compound, space group, system, method, remark, theoretical E_gap [eV], lab value
CdHfN2, I41/amd, on the lattice of MgHfN2, HSE06, -, 1.54, -
Sc4Nb3Se, Cmmm, -, HISS, -, 0.00, -
HfRhAs, #216, on the lattice of TiRhAs, DD-r2SCANH, -, 1.76, -
SnSi5, #119, at 4.5 GPa, HSE06, -, 0.83, -
RbKCl2F2, #63, -, HSE06, -, 4.43, -
aluminum nitride (AlN), -, +2% uniaxial strain along [0001], HSE06, -, 5.60, unstrained AlN (P63mc): band gap = 6.28 eV
BeHg4Te5, #82, -, r2SCAN+SOC, doubtful: the gap is so narrow that the bands may be crossed or inverted, 0.02, -
Cd3HgO4, P2/m, -, HSE06+D3(BJ), -, 0.00, -